Al$_3$CdInO$_8$Zn (#8) by LDA => ΔH$_{mix}$ relative to CdZnIn$_4$O$_8$ (R3m) and CdZnAl$_4$O$_8$ (R3m) 58.57 meV atom⁻¹
CdZnAlIn3O8 (R3m) by Hartree-Fock (remark: doubtful: the cell and its end members may not have kept one structure) => ΔH$_{mix}$ relative to CdZnIn$_4$O$_8$ (R3m) and CdZnAl$_4$O$_8$ (R3m) 72.43 meV atom⁻¹